[HISS] ZnRh₂NiC (P4/mmm): lowest ω_opt(Γ) (< 0 if imaginary) = 107.5 cm⁻¹
[DFT-r2SCAN] NiBiIn4 (P4/mmm): V/N = 25.4 Å^3/atom